Simulation summary

## bare W(110), reaction HfCpCl3 → C5H4Cl3Hf* + H* (by C-H scission; HfCpCl3 = trichloro(cyclopentadienyl)hafnium), 1.13 nm² cell, gas at 10 Pa
transition-state theory on rev-vdW-DF2//r²SCAN+rVV10 results
remark: this method missed its lab check on sticking probabilities; a lower path may exist; with estimated vibrations
log10(k_rev/s⁻¹) at 250 °C: 2.4
log10 of the reaction probability per surface collision at 250 °C: 0.0